How well do first-principles methods describe vacancy-ordered double perovskite Tl2ZrCl6 (Fm-3m)?

### Density
| source | value | notes |
|---|---|---|
| r²SCAN | 4.64 g/cm³ | calculated |
| HSEsol | 4.8 g/cm³ | calculated |
| r2SCAN+rVV10 | 4.85 g/cm³ | calculated |
| vdW-DF-cx | 4.84 g/cm³ | calculated |
| expt. | 4.65 g/cm³ | - |